Compound & Functional & Remark & Nearest-neighbour Si_ads–Ti_surf distance [Å] & Shortest bond from adsorbate Si to surface Si [Å] & Nearest-neighbour H_ads–Si_surf distance [Å] & Nearest-neighbour H_ads–Ti_surf distance [Å] & Maximum Si–H bond distance in the adsorbate [Å] & d(Si–Si) in the adsorbate [Å] \\
\hline
Si2H6 adsorbed on Si-terminated C54-TiSi2(111) & rev-vdW-DF2 & some starts fell apart, so it may be short-lived & 2.79 & 2.91 & 1.81 & 1.85 & 1.81 & 2.36 \\